CsCl-type tin monotelluride; r2SCAN+rVV10; width of the hyperbolic range of photon energy: 0.00 eV; chroma C*: 12; lightness L*: 79; redness a*: -3; yellowness b*: -12; least plasma energy over polarisations: 6.77 eV
barium diselenide (BaSe2) (C2/c); an independent-particle absorption spectrum (r2SCAN+rVV10, shifted to HSE06's gap); electronic permittivity by independent particles: 6.30; long-wave birefringence by independent particles: 0.843; long-wave refractive index by independent particles: 2.51; spread of the onset of absorption between polarisations: 0.21 eV; calculated height of the onset of absorption above the band gap: 0.33 eV